Simulation summary

Task: estimate the HSE06 ΔSCF on r²SCAN+rVV10 geometries result for a surface P atom (bonded to H and 3 In; 0.4 Å below the adsorbate-free surface's top heavy atom) beside the adsorbed product of the step MeOH → OMe* + H* (MeOH dissociates at a bond to H) on bare InP(110) (coverage 0.68 per nm²) (remark: its lab check passed, but had no case like this; the product may have lower forms).
Answer: BE(P 2p3/2) relative to E_vac of the surface prior to adsorption (single-line experimental calibration) 134.09 eV and XPS chemical shift of P 2p3/2 from the substrate component 0.75 eV